Task: estimate the transition-state theory on optB88-vdW//r2SCAN+rVV10 result for the reaction Ru(EtCp)2 → Ru(EtCp)* + EtCp* (Ru(EtCp)2 = bis(ethylcyclopentadienyl)ruthenium) at a full inhibitor layer of butanethiol (bound by BuSH → C4H9S* + ½ H2; 6.1 per nm²) on bare Cu(111) (1.48 nm² cell, gas at 10 Pa) (remark: not checked against measurements; a surface atom is drawn up, over an unknown barrier; from a constrained structure, not a true saddle; its electronic state is in doubt; with estimated vibrations).
Answer: log10 of the forward rate constant from the adsorbed state (s⁻¹) at 250 °C -26.9

Q: What does transition-state theory on optB88-vdW//r2SCAN+rVV10 give for the reaction [C6H6N]* + Ru(EtCp)2 → EtCp* + [C6H6N]Ru(EtCp)* (Ru(EtCp)2 = bis(ethylcyclopentadienyl)ruthenium) at a full inhibitor layer of aniline (bound by aniline + OH* → C6H6N* + H2O; 2.3 per nm²) on hydroxylated monoclinic ZrO2(-111), with 4.5 bridging OH per nm² (1.33 nm² cell, gas at 10 Pa) (remark: not checked against measurements; from a constrained structure, not a true saddle; the product can fall back, so it assumes a further step that takes 1 s; with estimated vibrations)?
A: The log10(net TOF / s⁻¹) at 150 °C, without competing reactions is -22.0, the log10(net TOF / s⁻¹) at 250 °C, without competing reactions is -20.6 and the log10(net TOF / s⁻¹) at 350 °C, without competing reactions is -19.7.

Q: What does ωB97M-V/C-PCM//B3LYP-D4 give for Si-O bond breaking by HCl(aq) in SiO2 modeled as a Si(OSiH3)3-OH cluster (3 more waters included explicitly, 1 mol dm⁻³ etchant with its components already associated, proceeds directly with no adduct) (remark: this method missed its lab check)?
A: The ΔGRC relative to isolated reactants (T = 25 °C) is 23.1 kJ mol⁻¹, the Gibbs free energy of the transition state (Si–Cl formation, Si–O cleavage, 2 H transfers) relative to the separated reactants at 25 °C is 76.3 kJ mol⁻¹ and the G(product complex) − G(separated reactants) at 25 °C is 58.4 kJ mol⁻¹.

Task: estimate the r2SCAN+rVV10 result for regular Zn–O bond near the interface between amorphous In3GaZn2O8 and amorphous HfO2 on top of it (0.9 Å into the amorphous HfO2 from interface 1, total charge 0, reaction: among the atoms of Zn-O + HF, a step that breaks O-H and Hf-O and forms Zn-O, O-Hf and O-H) (remark: one path at one site in one model; not checked against measurements).
Answer: energy change from the isolated neutral site and gaseous HF to the initial state -1.19 eV and EFS − E(site⁰) − E(HF, gas) -1.74 eV

Q: What does rev-vdW-DF2 give for the reaction CH3CH2OH* + F* → CH3CH2O* + HF* on the W(110) surface (remark: this method missed its lab check; a lower minimum lies just before the saddle)?
A: The transition-state energy relative to the separately adsorbed reactants is 0.35 eV.

Task: estimate the HSE06 on r2SCAN geometries result for an O atom (bonded to 3 In and 1 Ga; 3.37 Å from the defect) at an O vacancy holding two H (charge +2; as one H on metal and a hydroxyl; the missing O was bonded to 4 In; nearest metals In at 2.1 Å, In at 2.2 Å, In at 2.3 Å, In at 2.3 Å and In at 3.4 Å) in amorphous oxide with a metal composition of In:Ga:Zn = 10:1:1 (remark: such values missed their lab check; a learned potential made the glass).
Answer: ¹⁷O C_Q -2.45 MHz

Q: What does r2SCAN+rVV10 give for tricarbonyl(cycloheptatriene)molybdenum adsorbed on a full inhibitor layer of butanethiol (bound by BuSH → C4H9S* + ½ H2; 5.6 per nm²) on clean TiN(100) (supercell area of 1.78 nm²) (remark: its electronic state is in doubt; the reference layer relaxed to a lower form)?
A: The shortest H···H distance between the molecule and an inhibitor is 2.26 Å, the precursor Mo height above the top non-hydrogen atom of the undisturbed layer is 4.0 Å and the sum of the Bader net atomic charges over the adsorbed molecule is -0.01 e.

Q: What does optB88-vdW//rev-vdW-DF2 give for the step H2O* + Cl* → HCl* + OH* on the Ni-terminated δ-Ni2Si(100) surface (axis setting b < a < c) (remark: the same calculation in rev-vdW-DF2 missed its lab check; a lower minimum lies just before the saddle; the top lies below the separated reactants or products)?
A: The transition-state energy relative to the separately adsorbed reactants is 0.66 eV.

Q: What does DFT-r2SCAN give for the Σ83 (735)[11-2] symmetric tilt grain boundary in fcc Ag (remark: this method missed its lab check)?
A: The GBE is 0.548 J/m2 and the area-normalized excess volume is 0.33 Å.

Q: What does DFT-HSE06 give for Ir3Lu2Si5 in Ibam, No. 72 (crystal structure from r2SCAN, cell edges c, a, b in order of increasing length)?
A: The specific Sharvin conductance, (111) plane is 0.271 ×10¹⁵ S/m².

Task: estimate the DFT-HSE06 result for an interstitial O2 molecule in amorphous In-Ga-Zn oxide (In:Ga:Zn = 2:1:1) (for EF at the CB minimum and a reservoir of O2 gas, at the edge of a void where it settles at charge 0 as triplet O2, one O having zero metal coordination and its partner attached to Zn at 2.49 Å) (remark: a learned potential made the glass; not checked against measurements, and a related check on crystals missed; without dispersion; one site in one model; includes a lasting rearrangement of the glass).
Answer: defect formation energy, q = -2 0.53 eV

Q: What does rev-vdW-DF2 give for SiCl4 adsorbed on Co/Si-terminated CoSi(100) (remark: this method missed its lab check on binding energies)?
A: The adsorption Gibbs free energy ΔG_ads(T, p) at T = 200 °C and p = 10 Pa, harmonic approximation is 0.57 eV, the adsorption Gibbs free energy ΔG_ads(T, p) at T = 300 °C and p = 10 Pa, harmonic approximation is 0.81 eV and the adsorption Gibbs free energy ΔG_ads(T, p) at T = 400 °C and p = 10 Pa, harmonic approximation is 1.04 eV.

Q: What does r2SCAN+rVV10 give for a 3-atom Bi cluster on monolayer MoS2 (lowest flat-lying form)?
A: The d_min(Bi-Bi) in the cluster is 2.87 Å, the distance to the nearest surface S atom is 3.27 Å, the cluster net charge from Bader analysis is 0.30 e, the ms of the cluster (Hirshfeld, net) is 0.7 Bohr magnetons and the adhesion energy of the cluster to the support, without cluster relaxation energy (positive = attractive) is 0.68 eV.

Q: What does transition-state theory on rev-vdW-DF2//r2SCAN+rVV10 give for bis(ethylcyclopentadienyl)ruthenium adsorbed on bare WC(0001), ending in W (0.88 nm² cell, gas at 10 Pa) (remark: not checked against measurements; crowded by its periodic images; the adsorbed molecule has a nearly broken bond)?
A: The log10 of the equilibrium site occupancy (fraction of sites) by the intact molecule at 250 °C, neglecting reactions is 0.0.

Task: estimate the r2SCAN on r2SCAN+rVV10 geometries result for hexagonal 2H-MoSe2 (P63/mmc) with Mo sites 4.17% occupied by Nb (6.7×10²⁰ dopants/cm³) (bulk layered solid, periodic dopant array in the neutral charge state, lattice constrained to that of the undoped solid (r2SCAN+rVV10)) (remark: the same calculation in HSE06 missed its lab check).
Answer: rigid-band optical mass change on switching on spin-orbit coupling (undoped host at the same hole concentration) 0.0 %

Q: What does RPBE ΔSCF on r2SCAN+rVV10 geometries give for a surface Rh atom (bonded to H and 9 Rh; level with the adsorbate-free surface's top heavy atom; one of 6 alike) beside reacted GeH4 (split into GeH (on Rh) and 3 × H (on Rh)) on bare Rh(111) (coverage 1.01 per nm²) (remark: its lab check passed, but had no case like this; other products may be lower)?
A: The binding energy Eb of the rhodium 3d5/2 level with respect to the Fermi energy after calibration to one experimental line is 306.83 eV and the ΔBE(Rh 3d5/2) vs. the substrate peak is -0.39 eV.

Task: estimate the r2SCAN+rVV10 result for the band of the Ge-Si stretch of SiH2 bonded to C and Ge (one mode per cell) at the reacting site after the step SiH3CH3(g) → SiH2CH3* + H* (at the two atoms of one dimer (bare Ge and bare Ge)) on H/Si(001)-(2×1) (fully covered apart from the reacting sites) (simulation cell of 2.4 nm²) (remark: the product may have lower forms).
Answer: harmonic frequency ω 344 cm⁻¹ and ω_harm (D in place of H) 332 cm⁻¹

Q: What does ωB97M-V/SMD//B3LYP-D4 give for the aqueous cleavage of the Si-N bond of Si(NHSiH3)(NH2)2-NHSiH3 (a cluster model of silicon nitride) by water (helped by H3PO4) (3 further explicit waters, etchant at 1 mol/L, associative path) (remark: this method missed its lab check)?
A: The ΔGRC relative to isolated reactants (T = 25 °C) is -13.9 kJ mol⁻¹, the free energy of the Si–O bond-forming transition state TS1 relative to the isolated reactants at 25 °C is 17.4 kJ mol⁻¹, the Gibbs free energy of the first intermediate (adduct) relative to the separated reactants at 25 °C is 1.4 kJ mol⁻¹, the relative Gibbs energy of TS2 (hydrogen transfer, 25 °C, separated reactants as zero) is 12.8 kJ mol⁻¹, the ΔG(separated reactants → adduct Int2) at 25 °C is 11.8 kJ mol⁻¹ and the Gibbs energy of the third reaction intermediate (adduct) minus the summed Gibbs energies of the individual reactants at 25 °C is -48.3 kJ mol⁻¹.

Q: What does ωB97M-V/SMD//B3LYP-D4 give for Ge-Ge bond cleavage in GeF3-GeH3 (a cluster model of germanium) by HF2⁻ in aqueous solution (associative pathway, 3 additional explicit waters, etchant concentration 1 mol/L) (remark: this method missed its lab check)?
A: The electronic energy of the fourth transition state relative to the separated reactants (2 H transfers) is 69.5 kJ/mol and the electronic energy of the exit-channel complex relative to the separated-reactant asymptote is -58.1 kJ mol⁻¹.

Q: What does DFT-r2SCAN give for Ag on Si's site in β-Si3N4 in P63/m (net spin 2 μB at charge -1 and 1 μB at charge -2) (remark: such barriers missed their lab check, and real ones can be far lower)?
A: The hole capture barrier from Marcus theory (initial charge state -2) is 0.47 eV.

Task: estimate the HSE06-D3(BJ)//r2SCAN+rVV10 result for tricarbonyl(trimethylenemethane)ruthenium adsorbed on a full inhibitor layer of butanethiol (bound by BuSH + OH* → C4H9S* + H2O; 5.6 per nm²), less one molecule per cell, on Cu2O(100) with bridging OH at an areal density of 5.6/nm², standing in for copper's native oxide (supercell area of 1.43 nm²) (remark: not checked against measurements).
Answer: adsorption energy of the intact molecule, negative when bound -0.54 eV

Task: estimate the DFT-r2SCAN result for an O vacancy holding one H in amorphous In-Ga-Zn oxide (In:Ga:Zn = 5:1:6) (remark: a learned potential made the glass; not checked against measurements; the RPA puts such levels lower in energy; leaves out sites that trap nothing; some of its traps are shallow in r2SCAN, and may ionise in a larger cell).
Answer: site-to-site standard deviation of the +1/-1 thermodynamic transition level 0.31 eV and standard deviation of the (+1/-1) charge transition level over sites, after any downhill hop in each charge state 0.30 eV

Task: estimate the rev-vdW-DF2 result for the reaction Al(CH3CH(CH2)CH3)(dmap)* → Al(CH3CH(CH2)CH3)* + dmap* on Al-terminated θ-CuAl2(001) (dmap: 1-dimethylamino-2-propoxide) (remark: DFT didn't follow the whole path).
Answer: length of the breaking Al-O bond in the transition state 2.62 Å, magnitude of the TS imaginary frequency with the slab atoms held fixed 87 cm⁻¹, net Bader charge of the adsorbate at the transition state -0.84 e and ZPE correction to the forward barrier -0.03 eV

Q: What does r2SCAN + a Boltzmann size-effect model give for Rh3LuB2 in P6/mmm, No. 191 (orientation-averaged, single crystal, diffuse surface scattering (p = 0)) (remark: not checked against measurements; its bulk resistivity comes from a calculation that missed its lab check)?
A: The resistivity at 295 K for a film thickness of 5 nm is 94.7 micro-ohm cm, the resistivity at 295 K for a film thickness of 10 nm is 79.3 micro-ohm cm, the resistivity at 295 K for a film thickness of 20 nm is 71.5 micro-ohm cm and the resistivity at 295 K for a film thickness of 50 nm is 67.1 micro-ohm cm.

Task: estimate the rev-vdW-DF2 result for substitutional Si at a lattice site 0.7 Å below the stepped Mo(321) surface (remark: this method missed its lab check on pure metals).
Answer: substitution energy of Si for Mo relative to bulk Si and bulk Mo -1.47 eV and segregation energy E_seg with respect to the same type of site at a depth of 4.0 Å (negative if this site is favoured) -1.11 eV

Task: estimate the r2SCAN + T-matrix and Boltzmann transport result for a Mn-for-Mg substitution in MgO in Fm-3m, No. 225 (charge state 0, 5 unpaired spins, defect concentration 1e20 cm⁻³) (remark: this method missed its lab check; leaves out scattering by the defect's spin or reorientation).
Answer: κph at 300 K for a 20 nm phonon-boundary scattering length 17.9 W/(m K), κph at 300 K for a 100 nm phonon-boundary scattering length 28.2 W/(m K) and κph at 300 K for a 1000 nm phonon-boundary scattering length 37.5 W/(m K)

Task: estimate the rev-vdW-DF2 result for AlMe2Cl adsorbate on pristine Ni(100) (coverage 1.04 × 10¹⁴ cm⁻², molecular state) (remark: the same calculation in r2SCAN+rVV10 missed its lab check; counts from the monomer, though the vapour can be largely dimers; at best metastable, as a reacted form is lower in r2SCAN+rVV10).
Answer: adsorbate binding energy Eb (more negative = stronger binding) -1.79 eV

Task: estimate the ωB97M-V//ωB97X-D3(BJ) result for the gas-phase dissociation Fe(acac)⁻ → Fe⁻ + acac (acac: acetylacetonato) (remark: not checked against measurements).
Answer: ΔE of dissociation at 0 K 3.76 eV

Task: estimate the harmonic transition-state theory on optB88-vdW//rev-vdW-DF2 result for CH2C(C)CH* → CH2CC* + CH* on Si-terminated tetragonal MoSi2(112) (remark: the same calculation in rev-vdW-DF2 missed its lab check on barriers; the surface itself rearranges).
Answer: 200 °C forward rate constant, log10(k/s⁻¹) -7.6, 300 °C forward rate constant, log10(k/s⁻¹) -3.8, 400 °C forward rate constant, log10(k/s⁻¹) -1.2 and log10 kb (s⁻¹ per site, unit coverages) at 300 °C -0.5

Task: estimate the DFT-r2SCAN result for a-Al2O3/a-InGaZn4O7 interface with a nearby oxygen vacancy (6.4 Å into the amorphous InGaZn4O7 from interface 1, total charge +1, reaction: H in the O vacancy → the vacancy + H on a nearby anion) (remark: one path at one site in one model; the products have a lower arrangement; only H's modes are counted; not checked against measurements).
Answer: vibrational zero-point term in the forward activation barrier for ¹H -0.047 eV, ΔE_ZPE‡ (forward, D) -0.033 eV, zero-point vibrational energy correction to the reverse activation barrier, ordinary hydrogen (¹H) -0.185 eV, zero-point contribution to the barrier of the back reaction with deuterium -0.131 eV, zero-point energy correction to the reaction energy, with hydrogen 0.138 eV and ΔZPE of reaction for D 0.097 eV

Q: What does DFT-PBEsol give for an Al self-interstitial in ScAl3 in Pm-3m, No. 221 (remark: not checked against measurements)?
A: The effective formation energy at 300 °C and exact stoichiometry is 3.21 eV.

Task: estimate the ωB97M-V//r2SCAN+rVV10 result for HfCl4 adsorbed on a full inhibitor layer of 1,3-diisopropylimidazol-2-ylidene (bound by IiPr + H* → C9H17N2*; 0.7 per nm²) on amorphous SiO2 with 4.1 OH per nm² (1.45 nm² cell) (remark: not checked against measurements; includes a rearrangement of the surface; one patch of a glass that a learned potential made; the slab has a lower form).
Answer: adsorption energy of the intact molecule, negative when bound -2.69 eV